DFT results

* interstitial H beneath the Al-terminated (110) surface of γ-TiAl, indices of the four-atom cell, the most weakly bound atom of an adsorbed layer of 10.2 H atoms/nm² (7 per cell), with the others left on the surface, most stable site 2.15 to 5 Å deep: BEEF-vdW on rescaled rev-vdW-DF2 geometries (remark: the same calculation in rev-vdW-DF2 missed its lab check on pure metals) energy relative to H on the surface 0.35 eV
* interstitial H atom beneath the Pd(111) surface, 9 H* per cell, areal density 15.1 nm⁻², weakest-binding one moved to its minimum-energy site 2.15–4.3 Å under the surface, other H* staying adsorbed: RPBE on rescaled rev-vdW-DF2 geometries (remark: the same calculation in rev-vdW-DF2 missed its lab check on pure metals) energy relative to H on the surface 0.33 eV
* H in a subsurface interstice of ferromagnetic Ni(111), 5 H* per cell, areal density 10.5 nm⁻², weakest-binding one moved to its minimum-energy site 2.15–4.3 Å under the surface, other H* staying adsorbed: RPBE on rescaled rev-vdW-DF2 geometries (remark: the same calculation in rev-vdW-DF2 missed its lab check on pure metals) energy relative to H on the surface 0.60 eV